an adlayer of atomic F on Si-terminated tetragonal WSi2(112), 1.24 nm² cell | r²SCAN+rVV10//rev-vdW-DF2 (remark: not checked against measurements; the surface itself rearranges; may be far too high, as forms that rebuild the surface were set aside) | mean reaction energy per adsorbate for forming the adlayer from F2(g), at 19.3 nm⁻² -4.01 eV | mean reaction energy per adsorbate for forming the adlayer from F2(g), at 23.3 nm⁻² -3.82 eV
Ni/Si-terminated NiSi(010) surface with an adsorbed CN layer (lattice constants b < a < c), lateral cell area: 1.16 nm² | r²SCAN+rVV10//rev-vdW-DF2 (remark: not checked against measurements; lies above a mixture of thinner and denser layers in rev-vdW-DF2) | ΔE_f per adsorbate at θ = 8.7 nm⁻² (ref. CH4(g), NH3(g), H2(g)) 2.82 eV | ΔE_f per adsorbate at θ = 10.4 nm⁻² (ref. CH4(g), NH3(g), H2(g)) 3.14 eV
adsorbed (CH3)3CN layer on Si-terminated h-MoSi2(10-11), lateral cell area: 1.78 nm² | RPBE//rev-vdW-DF2 (remark: not checked against measurements; the surface itself rearranges; may be far too high, as forms that rebuild the surface were set aside) | ΔE_f per adsorbate at θ = 4.5 nm⁻² (ref. CH4(g), NH3(g), H2(g)) 5.02 eV
an adlayer of CN on Cu(111), 0.9 nm² cell | r²SCAN+rVV10//rev-vdW-DF2 (remark: at best metastable in rev-vdW-DF2) | ΔE_f per adsorbate at θ = 11.1 nm⁻² (ref. CH4(g), NH3(g), H2(g)) 3.58 eV | ΔE_f per adsorbate at θ = 13.3 nm⁻² (ref. CH4(g), NH3(g), H2(g)) 4.05 eV
an adlayer of atomic I on Si-terminated C49-TiSi2(021) (axes a < c < b), 1.36 nm² cell | optB88-vdW//rev-vdW-DF2 (remark: not checked against measurements) | mean reaction energy per adsorbate for forming the adlayer from I2(g), at 6.6 nm⁻² -1.42 eV | mean reaction energy per adsorbate for forming the adlayer from I2(g), at 7.4 nm⁻² -1.34 eV
Si adlayer on the Ru(10-11) surface, lateral cell area: 0.93 nm² | r²SCAN+rVV10//rev-vdW-DF2 | mean formation energy per adsorbate at 17.3 per nm², against SiH4(g) and H2(g) -1.17 eV | mean formation energy per adsorbate at 19.4 per nm², against SiH4(g) and H2(g) -1.04 eV
NH2 adsorbate layer on the mixed Mo–N termination of β-Mo2N(001), lateral cell area: 1.08 nm² | rev-vdW-DF2 (remark: not checked against measurements) | mean formation energy per adsorbate at 0.9 per nm², against NH3(g) and H2(g) -1.06 eV | mean formation energy per adsorbate at 3.7 per nm², against NH3(g) and H2(g) -1.08 eV | mean formation energy per adsorbate at 5.6 per nm², against NH3(g) and H2(g) -1.07 eV | mean formation energy per adsorbate at 6.5 per nm², against NH3(g) and H2(g) -1.03 eV | mean formation energy per adsorbate at 7.4 per nm², against NH3(g) and H2(g) -1.01 eV | mean formation energy per adsorbate at 9.3 per nm², against NH3(g) and H2(g) -0.89 eV
surface-bound CH3O on the (0001) facet of cobalt, lateral cell area: 0.85 nm² | r²SCAN+rVV10//rev-vdW-DF2 (remark: not checked against measurements) | ΔE_f per adsorbate at θ = 8.2 nm⁻² (ref. CH4(g), H2O(g), H2(g)) 0.48 eV | ΔE_f per adsorbate at θ = 9.4 nm⁻² (ref. CH4(g), H2O(g), H2(g)) 0.60 eV | ΔE_f per adsorbate at θ = 10.6 nm⁻² (ref. CH4(g), H2O(g), H2(g)) 0.76 eV
an adlayer of CHC on N/Ti-terminated TiN(100), 1.07 nm² cell | r²SCAN+rVV10//rev-vdW-DF2 (remark: not checked against measurements; the surface itself rearranges) | mean formation energy per adsorbate at 5.6 per nm², against CH4(g) and H2(g) 4.47 eV | mean formation energy per adsorbate at 7.5 per nm², against CH4(g) and H2(g) 4.56 eV | mean formation energy per adsorbate at 9.3 per nm², against CH4(g) and H2(g) 4.71 eV
atomic Cl adsorbed on Ni-terminated δ-Ni2Si(100) (axes b < a < c), lateral cell area: 1.05 nm² | RPBE//rev-vdW-DF2 (remark: not checked against measurements) | mean reaction energy per adsorbate for forming the adlayer from Cl2(g), at 1.0 nm⁻² -1.78 eV | mean reaction energy per adsorbate for forming the adlayer from Cl2(g), at 1.9 nm⁻² -1.74 eV | mean reaction energy per adsorbate for forming the adlayer from Cl2(g), at 3.8 nm⁻² -1.65 eV | mean reaction energy per adsorbate for forming the adlayer from Cl2(g), at 5.7 nm⁻² -1.56 eV | mean reaction energy per adsorbate for forming the adlayer from Cl2(g), at 7.6 nm⁻² -1.50 eV | mean reaction energy per adsorbate for forming the adlayer from Cl2(g), at 8.6 nm⁻² -1.30 eV
an adlayer of CHC on Al/Co-terminated CoAl(110), 0.91 nm² cell | optB88-vdW//rev-vdW-DF2 (remark: not checked against measurements) | mean formation energy per adsorbate at 1.1 per nm², against CH4(g) and H2(g) 2.46 eV | mean formation energy per adsorbate at 4.4 per nm², against CH4(g) and H2(g) 2.32 eV | mean formation energy per adsorbate at 5.5 per nm², against CH4(g) and H2(g) 2.56 eV | mean formation energy per adsorbate at 6.6 per nm², against CH4(g) and H2(g) 2.73 eV | mean formation energy per adsorbate at 7.7 per nm², against CH4(g) and H2(g) 3.01 eV | mean formation energy per adsorbate at 8.8 per nm², against CH4(g) and H2(g) 3.27 eV
an adlayer of dmap on Ni(111), 1.32 nm² cell, dmap: 1-dimethylamino-2-propoxide | optB88-vdW//rev-vdW-DF2 (remark: not checked against measurements) | adlayer energy of formation normalised per adsorbate, 0.8 adsorbates per nm², reference gases CH4, H2O, NH3 and H2 2.85 eV | adlayer energy of formation normalised per adsorbate, 1.5 adsorbates per nm², reference gases CH4, H2O, NH3 and H2 2.94 eV | adlayer energy of formation normalised per adsorbate, 2.3 adsorbates per nm², reference gases CH4, H2O, NH3 and H2 3.08 eV | adlayer energy of formation normalised per adsorbate, 3.0 adsorbates per nm², reference gases CH4, H2O, NH3 and H2 3.43 eV | adlayer energy of formation normalised per adsorbate, 3.8 adsorbates per nm², reference gases CH4, H2O, NH3 and H2 3.65 eV
surface-bound SiH3 on the (111) facet of molybdenum, lateral cell area: 1.2 nm² | rev-vdW-DF2 | mean formation energy per adsorbate at 0.8 per nm², against SiH4(g) and H2(g) -2.60 eV | mean formation energy per adsorbate at 5.0 per nm², against SiH4(g) and H2(g) -2.92 eV | mean formation energy per adsorbate at 5.8 per nm², against SiH4(g) and H2(g) -2.94 eV
carbon adatom layer on the silicon-terminated NbSi2(10-12) surface, lateral cell area: 1.53 nm² | rev-vdW-DF2 (remark: not checked against measurements; the surface itself rearranges; at best metastable in rev-vdW-DF2; lies above a mixture of thinner and denser layers in rev-vdW-DF2) | mean formation energy per adsorbate at 7.8 per nm², against CH4(g) and H2(g) 2.18 eV | mean formation energy per adsorbate at 9.1 per nm², against CH4(g) and H2(g) 2.26 eV | mean formation energy per adsorbate at 9.8 per nm², against CH4(g) and H2(g) 2.28 eV
oxygen adatom layer on the aluminum-terminated Al3Ta(110) surface, lateral cell area: 1.4 nm² | optB88-vdW//rev-vdW-DF2 (remark: not checked against measurements; the surface itself rearranges; at best metastable in rev-vdW-DF2; may be far too high, as forms that rebuild the surface were set aside) | mean reaction energy per adsorbate for forming the adlayer from O2(g), at 22.2 nm⁻² -4.32 eV
OH adlayer on the Co/Si-terminated CoSi(100) surface, lateral cell area: 1.17 nm² | r²SCAN+rVV10//rev-vdW-DF2 (remark: not checked against measurements; the surface itself rearranges; the energy of spin polarization is rev-vdW-DF2's; the slab's lower magnetic state isn't used) | mean formation energy per adsorbate at 6.8 per nm², against H2O(g) and H2(g) -0.81 eV
surface-bound NH2 on the (111) facet of rhodium, lateral cell area: 1.01 nm² | optB88-vdW//rev-vdW-DF2 (remark: at best metastable in rev-vdW-DF2) | mean formation energy per adsorbate at 12.9 per nm², against NH3(g) and H2(g) 0.18 eV
an adlayer of ScCp on Sc/Si-terminated ScSi(010) (axes c < a < b), 1.16 nm² cell | r²SCAN+rVV10//rev-vdW-DF2 (remark: not checked against measurements) | ΔE_f per adsorbate at 0.9 nm^-2 vs. Sc(s), CH4(g), H2(g), mean 5.07 eV
an adlayer of NH2 on Al-terminated RuAl(100), 1.07 nm² cell | r²SCAN+rVV10//rev-vdW-DF2 (remark: not checked against measurements) | mean formation energy per adsorbate at 0.9 per nm², against NH3(g) and H2(g) -1.05 eV | mean formation energy per adsorbate at 3.7 per nm², against NH3(g) and H2(g) -0.99 eV | mean formation energy per adsorbate at 5.6 per nm², against NH3(g) and H2(g) -0.94 eV | mean formation energy per adsorbate at 7.4 per nm², against NH3(g) and H2(g) -0.89 eV | mean formation energy per adsorbate at 12.1 per nm², against NH3(g) and H2(g) -0.54 eV | mean formation energy per adsorbate at 14.9 per nm², against NH3(g) and H2(g) -0.16 eV
an adlayer of atomic C on Ir(211), 1.09 nm² cell | r²SCAN+rVV10//rev-vdW-DF2 (remark: the surface itself rearranges; may be far too high, as forms that rebuild the surface were set aside) | mean formation energy per adsorbate at 11.0 per nm², against CH4(g) and H2(g) 1.91 eV | mean formation energy per adsorbate at 14.6 per nm², against CH4(g) and H2(g) 2.29 eV
adlayer of CHC on the Si-terminated (111) surface of CoSi2, lateral cell area: 1.12 nm² | rev-vdW-DF2 (remark: not checked against measurements; the surface itself rearranges; may be far too high, as forms that rebuild the surface were set aside) | mean formation energy per adsorbate at 15.2 per nm², against CH4(g) and H2(g) 4.04 eV
surface-bound SiF on the (111) facet of platinum, lateral cell area: 1.29 nm² | r²SCAN+rVV10//rev-vdW-DF2 (remark: the surface itself rearranges; may be far too high, as forms that rebuild the surface were set aside) | ΔE_f per adsorbate at θ = 7.8 nm⁻² (ref. HF(g), SiH4(g), H2(g)) -3.46 eV
an adlayer of atomic Pt on Si-terminated PtSi(011) (axes b < a < c), 1.58 nm² cell | r²SCAN+rVV10//rev-vdW-DF2 (remark: not checked against measurements; the surface itself rearranges; lies above a mixture of thinner and denser layers in rev-vdW-DF2; may be far too high, as forms that rebuild the surface were set aside) | average formation energy per adsorbate with respect to solid Pt, 7.6 adsorbates/nm² 0.06 eV | average formation energy per adsorbate with respect to solid Pt, 10.1 adsorbates/nm² 0.00 eV
CH3C adlayer on the Al/Ir-terminated IrAl(110) surface, lateral cell area: 1.02 nm² | rev-vdW-DF2 (remark: not checked against measurements) | mean formation energy per adsorbate at 9.8 per nm², against CH4(g) and H2(g) 2.53 eV
Si-terminated MnP-type RhSi(011) with an adlayer of SiH (axes b < a < c), lateral cell area: 1.58 nm² | rev-vdW-DF2 (remark: not checked against measurements) | mean formation energy per adsorbate at 0.6 per nm², against SiH4(g) and H2(g) -0.63 eV | mean formation energy per adsorbate at 2.5 per nm², against SiH4(g) and H2(g) -0.78 eV | mean formation energy per adsorbate at 5.1 per nm², against SiH4(g) and H2(g) -0.76 eV | mean formation energy per adsorbate at 7.6 per nm², against SiH4(g) and H2(g) -0.71 eV | mean formation energy per adsorbate at 10.1 per nm², against SiH4(g) and H2(g) -0.56 eV | mean formation energy per adsorbate at 12.6 per nm², against SiH4(g) and H2(g) -0.40 eV
adlayer of TiCp on Si-terminated TiSi(210) (axes b < c < a), lateral cell area: 1.95 nm² | r²SCAN+rVV10//rev-vdW-DF2 (remark: not checked against measurements; at best metastable in rev-vdW-DF2) | ΔE_f per adsorbate at 4.6 nm^-2 vs. Ti(s), CH4(g), H2(g), mean 5.15 eV
CN-covered Al-terminated γ-TiAl(110), lateral cell area: 1.37 nm² | r²SCAN+rVV10//rev-vdW-DF2 (remark: not checked against measurements; the surface itself rearranges; at best metastable in rev-vdW-DF2; lies above a mixture of thinner and denser layers in rev-vdW-DF2; may be far too high, as forms that rebuild the surface were set aside; the slab's lower magnetic state isn't used) | ΔE_f per adsorbate at θ = 10.2 nm⁻² (ref. CH4(g), NH3(g), H2(g)) 1.77 eV | ΔE_f per adsorbate at θ = 13.9 nm⁻² (ref. CH4(g), NH3(g), H2(g)) 1.90 eV
an adlayer of CH on W(110), 1.14 nm² cell | RPBE//rev-vdW-DF2 | mean formation energy per adsorbate at 0.9 per nm², against CH4(g) and H2(g) 0.23 eV | mean formation energy per adsorbate at 3.5 per nm², against CH4(g) and H2(g) 0.16 eV | mean formation energy per adsorbate at 5.3 per nm², against CH4(g) and H2(g) 0.42 eV | mean formation energy per adsorbate at 7.0 per nm², against CH4(g) and H2(g) 0.56 eV | mean formation energy per adsorbate at 8.8 per nm², against CH4(g) and H2(g) 0.71 eV | mean formation energy per adsorbate at 10.5 per nm², against CH4(g) and H2(g) 0.83 eV
adlayer of C2H5 on the Al-terminated (110) surface of Al3Ti, lateral cell area: 1.4 nm² | RPBE//rev-vdW-DF2 (remark: not checked against measurements; the surface itself rearranges; may be far too high, as forms that rebuild the surface were set aside) | mean formation energy per adsorbate at 8.6 per nm², against CH4(g) and H2(g) 2.49 eV
N adlayer on the mixed Hf/N-terminated HfN(100) surface, lateral cell area: 1.03 nm² | rev-vdW-DF2 (remark: not checked against measurements; the surface itself rearranges; the program warned about an electronic state) | mean reaction energy per adsorbate for forming the adlayer from N2(g), at 3.9 nm⁻² 0.37 eV | mean reaction energy per adsorbate for forming the adlayer from N2(g), at 10.7 nm⁻² 0.50 eV | mean reaction energy per adsorbate for forming the adlayer from N2(g), at 11.7 nm⁻² 0.61 eV
an adlayer of Cp on Al/Rh-terminated RhAl(110), 1.77 nm² cell | rev-vdW-DF2 (remark: not checked against measurements) | mean formation energy per adsorbate at 4.0 per nm², against CH4(g) and H2(g) 5.26 eV
adlayer of EtCp on Al/Ni-terminated NiAl(110), lateral cell area: 0.94 nm² | optB88-vdW//rev-vdW-DF2 (remark: not checked against measurements) | mean formation energy per adsorbate at 1.1 per nm², against CH4(g) and H2(g) 6.51 eV | mean formation energy per adsorbate at 2.1 per nm², against CH4(g) and H2(g) 6.52 eV | mean formation energy per adsorbate at 3.2 per nm², against CH4(g) and H2(g) 6.64 eV | mean formation energy per adsorbate at 4.3 per nm², against CH4(g) and H2(g) 6.71 eV